Simulation summary

## monoclinic HfO₂ (space group P2₁/c), Va_O-Sr_Hf pair, charge +1, spin 1/2, on the O site with 3 Hf at a mean 2.08 Å, about C1 symmetry, nucleus: O with 2 Hf at 2.06 to 2.21 Å and 1 Sr at 2.34 Å, with the most spin
r2SCAN on HSE06 geometries results
remark: this charge is never the stable one
quadrupole coupling eQVzz/h of ¹⁷O: -11.1 MHz
net spin on the atom (in its Voronoi cell): 0.628 electrons

## corundum (Al₂O₃), Si_Al-Si_Al pair, charge +1, spin 1/2, about C1 symmetry, nucleus: O with 1 Si at 1.73 Å and 3 Al at 1.89 to 2.07 Å, 1.73 Å from the atom with the most spin
DD-PBE0 on HSE06 geometries results
remark: this charge is never the stable one; the sign means little, as η is near 1
quadrupole coupling eQVzz/h of ¹⁷O: -2.99 MHz